DFT results

When a vacuum-separated HfO2 (011) slab containing 8 cation planes and constructed from the non-centrosymmetric orthorhombic structure (space group Pca2_1) (polar axis c, with 1 × (O replaced by 2 F) on each face per 37 Å² cell) is calculated with r²SCAN+rVV10 (remark: not checked against measurements; it may have no barrier to the lower form; only metastable), the average Bader charge on the cations of cation plane 1, counting from the surface with positive polarization charge is 2.63 e, the average Bader charge on the cations of cation plane 2, counting from the surface with positive polarization charge is 2.67 e, the average Bader charge on the cations of cation plane 3, counting from the surface with positive polarization charge is 2.65 e, the average Bader charge on the cations of cation plane 4, counting from the surface with positive polarization charge is 2.66 e, the average Bader charge on the cations of cation plane 5, counting from the surface with positive polarization charge is 2.67 e and the average Bader charge on the cations of cation plane 6, counting from the surface with positive polarization charge is 2.66 e.

We ran r²SCAN+rVV10 on a vacuum-separated ZrO2 (111) slab containing 6 cation planes and constructed from the non-centrosymmetric orthorhombic structure (space group Pca2_1) (polar axis c, bare) (remark: not checked against measurements) and found that its average Bader charge on the cations of cation plane 1, counting from the surface with positive polarization charge is 2.64 e, its average Bader charge on the cations of cation plane 2, counting from the surface with positive polarization charge is 2.68 e, its average Bader charge on the cations of cation plane 3, counting from the surface with positive polarization charge is 2.68 e, its average Bader charge on the cations of cation plane 4, counting from the surface with positive polarization charge is 2.68 e, its average Bader charge on the cations of cation plane 5, counting from the surface with positive polarization charge is 2.69 e and its average Bader charge on the cations of cation plane 6, counting from the surface with positive polarization charge is 2.65 e.

We ran r²SCAN+rVV10 on a vacuum-separated Hf0.5Zr0.5O2 (100) slab containing 6 cation planes and constructed from the non-centrosymmetric orthorhombic structure (space group Pca2_1) (polar axis c, Hf and Zr in alternate planes, with 2 HCl taken up on each face per 26 Å² cell) (remark: not checked against measurements) and found that its average Bader charge on the cations of cation plane 1, counting from the surface with positive polarization charge is 2.63 e, its average Bader charge on the cations of cation plane 2, counting from the surface with positive polarization charge is 2.67 e, its average Bader charge on the cations of cation plane 3, counting from the surface with positive polarization charge is 2.67 e, its average Bader charge on the cations of cation plane 4, counting from the surface with positive polarization charge is 2.67 e, its average Bader charge on the cations of cation plane 5, counting from the surface with positive polarization charge is 2.67 e and its average Bader charge on the cations of cation plane 6, counting from the surface with positive polarization charge is 2.63 e.